DFT results

formula & symmetry & method & stiffness matrix element C$_{46}$ [GPa] \\
\hline
Ga$_2$PdSr$_2$ & #12 & DFT-r2SCAN & 8.4 \\